Simulation summary

Crystal, Symmetry, System, experiment, Theory, Remark, Result
Ga₂Mn, P4/mmm, -, -, r²SCAN, -, bulk modulus 78 GPa
Sr3WO6, R-3, -, -, r2SCAN+rVV10, -, magnetic moment 0.00 μB/atom
Cu2Mg11O13, Immm, -, -, r²SCAN, the magnetic order is undecided, magnetic moment 0.08 μB/atom
zabuyelite (lithium carbonate), -, -, density = 2.111 g/cm³ (298 K), r2SCAN+rVV10, -, density 2.16 g/cm³; energy above competing phases -236 meV/atom; cohesive energy 5.28 eV/atom
Nb₄Ca₅O₁₅, P3̄m1, -, -, r2SCAN+rVV10, -, theoretical band gap 3.11 eV
Nb₂Mn₂Zn₂O₉, P3̄c1, -, -, "a search for hops corrected in HSE06 (with a learned potential, which alone relaxed some or all structures)", -, "migration barrier for interstitial H along the easiest path, by HSE06 0.573 eV"
Al₄SiO₈, C2/m, -, -, r²SCAN, -, volume 9.5 Å³/atom
Gd2MgIr2, P4/mbm, -, -, r²SCAN, -, bulk modulus 103 GPa
calcium azide, Fddd, -, -, HSE06, -, theoretical band gap 4.80 eV
Rh₁₀GeAs₄, R3̄m, temperature: 1600, -, "PET-MAD, by classical dynamics", -, mean linear thermal expansion from 300 K to 1600 K in dynamics under a universal potential 11.8 10⁻⁶/K
AgZnGaTe3, Cm, interstitial S, -, the study of a defect in DD-RSH-CAM (with r2SCAN+rVV10's lattice and size correction), -, "defect's acceptor level by DD-RSH-CAM, above the valence-band top 1.28 eV; defect's deepest level by DD-RSH-CAM, from the nearer band edge 0.01 eV"
ZrGa2-type Al₂Ti, -, -, -, r²SCAN, -, mean surface energy of the equilibrium shape 1.679 J/m²; flatness of the equilibrium shape 1.06; elongation of the equilibrium shape 1.06; sphericity of the equilibrium shape 0.91; formation energy of a 5 nm particle -0.250 eV per atom
GdB3O6, C2/c, -, -, HSE06, -, theoretical least direct gap 7.53 eV; theoretical band gap with spin-orbit coupling 7.11 eV
V₂GeN, P6₃/mmc, -, -, r²SCAN, -, largest atomic moment 1.00 μB; magnetisation 0.00 T; size of the spin polarisation at Fermi level 0.00 %; lead of parallel spins over the best other order -45 meV per magnetic atom
SnGaLa, Cmcm, -, -, r2SCAN+rVV10, -, theoretical band gap 0.00 eV
Zr3Zn3N, Fd-3m, -, -, PBEsol, -, magnetic moment 0.00 μB/atom
IrPrGe, Pnma, -, -, r²SCAN, 4f moments left out, magnetic moment 0.00 μB/atom
olivine-type beryllium aluminate(1 0 0) surface, -, -, -, r2SCAN+rVV10, -, surface energy 2.44 J/m2
Cu4O3, I41/amd, -, -, PBEsol, -, bulk modulus 138 GPa
ZnLa₂O₄, Pnma, interstitial Fe atom (Feᵢ), -, r²SCAN, "with one Zn atom pushed out of its site, with the framework broken", binding energy of one added Fe atom -1.94 eV
LaIrSi3, I4mm, (100) surface, -, r²SCAN, -, work function 4.02 eV
Sc₃SbSe₂, P3̄m1, -, -, r²SCAN, -, volume 22.0 Å³/atom
Ni3Sn-type InNi₃(101̄0) surface, -, -, -, r²SCAN, "on (10−10), next to Ni", barrier to splitting adsorbed H2S in r2SCAN 0.19 eV; transition-state energy for splitting H2S in r2SCAN -0.437 eV
NaAlP2S6, Fdd2, (110) surface, -, r²SCAN, -, surface energy 0.22 J/m2
TcHg₇Tl₁₆Te₁₆, P1, -, -, r²SCAN, -, bulk modulus 14 GPa
willemite (zinc silicate), -, -, "band gap = 5.4 eV (willemite), density = 3.9 g/cm³ (willemite)", r2SCANh, -, theoretical least direct gap 4.48 eV; density 4.28 g/cm³; energy above competing phases -39 meV/atom
Bi₂Hf₃Sb, Cmcm, -, -, r²SCAN, -, formation energy -0.39 eV/atom
In₄Ba₃O₉(011̄5) surface, R32, -, -, r²SCAN, -, surface energy 0.95 J/m2
Cu₄SiP₈, I4₁/a, -, -, r2SCAN+rVV10, -, bulk modulus 101 GPa
Cs₄SeCl₂, I4₁/amd, -, -, DD-r2SCANH with spin-orbit coupling, -, theoretical band gap 4.16 eV
WBi₃O₇, C2, -, -, r2SCAN+rVV10, -, magnetic moment 0.00 μB/atom
Sn₁₆Mg₁₆SbAs₁₆P₁₅, C2, -, -, HSEsol, -, theoretical band gap with spin-orbit coupling 1.56 eV; density 4.07 g/cm³; energy above competing phases 16 meV/atom